Formula & Symmetry & System & Theory & Result \\
\hline
ordered Ge0.5Si2.5N4 & I-4 & +4.5% biaxial strain in the (100) plane, other dimensions held & GGA-PBEsol & mean electron effective mass 0.44 m_e \\
ordered GeS0.5Se1.5 & C2 & +1.6% uniaxial strain along [001] & GGA-PBE & lattice constant a 11.06 Å; lattice constant b 6.112 Å; lattice constant c 6.048 Å; density 3.958 g/cm³; mean distance to the nearest neighbour 2.332 Å; shortest distance from Ge to its first shell of neighbours 2.266 Å \\
ordered Mg0.75Zn0.25O & P-6m2 & - & r2SCAN meta-GGA & formation energy -2.63 eV/atom \\
Ta2ScLuO8 & P2 & - & SevenNet-0 (machine-learned potential) & formation energy -3.29 eV/atom \\
GaInBi2O6 & P-6m2 & at 6 GPa & HSE06@PBE & calculated band gap 2.27 eV \\
InGaCr4C2 & P-6m2 & - & DFT-LDA & volume 11.2 Å³/atom \\
InCdCuO3 & P3m1 & - & GGA-PBEsol & density of states within about 0.2 eV of the Fermi level 0.300 states/eV per atom \\
Pt2NiCuAl5 & P3m1 & +1.5% uniaxial strain along [0001] & GGA-PBEsol & mean transverse strain -0.636 % \\
ordered In0.75Ga0.25Te & - & 2D form & BLYP & mean electron effective mass 0.16 m_e \\
Si3C5 & P-43m & - & GGA-PBEsol & volume 9.2 Å³/atom \\
GeBiSbS4 & I-4m2 & - & DFT-LDA & formation energy -0.31 eV/atom \\
Hg2Zn2S3Se & P3m1 & - & GGA-PBEsol & calculated band gap 0.00 eV \\